Calculated properties

Formula	Space group	Case	Functional	Contrast of the reflectance between polarisations at 633 nm [points]
SrLaTe$_2$	P-3m1, trigonal	wavelength: 633, thickness: 10	r2SCAN meta-GGA	10